Simulation summary

formula, case, theory, remark, segregation energy relative to a substitutional site in bulk TiSi2 (negative = favorable segregation) [eV]
Ni substituting for Ti at the coincidence interface of C54 TiSi2(001) with Si-terminated 3C-SiC(111), "solute on the Ti sublattice 3.4 Å from the interface plane, one solute atom per 0.59 nm² of interface, 3:7 surface-cell coincidence, in-plane rotation of 10.7°, in-plane strains of 1.6% and 1% in SiC, a the shortest and c the longest lattice vector", r2SCAN, "not checked against measurements; an idealized interface, with no sites tried inside the SiC", -1.05
substitutional Mn on a Ti site at the C54 TiSi2(001)/bcc Ta(110) coincidence interface, "substituting on the most compressed Ti site, one solute atom per 1.18 nm², matched at 6:15 surface cells, rotated by 10.7°, Ta strained by 1.6% and 0.2%, with a the shortest axis and c the longest", r2SCAN, "not checked against measurements; an idealized interface, with no sites tried inside the Ta", -0.11